compound & space group & method & average volume per atom [Å³ per atom] \\
\hline
BiBrCl2 & #62 & r2SCAN+rVV10 & 27.9 \\